Simulation summary

Calculations on CsBaP [P6_3/mmc, hexagonal] with r2SCAN+rVV10 yield a calculated VBM–CBM gap of 1.13 eV.